fluorinated (111) facet of bixbyite In2O3 carrying 3.4 F per square nanometre, top In atom (originally bonded to 3 O and 3 F), simulation cell with a 1.78 nm² cross-section parallel to the surface by r²SCAN+rVV10 → Bader charge of the In atom 2.03 e, length of the In atom's shortest bond to the surface 2.11 Å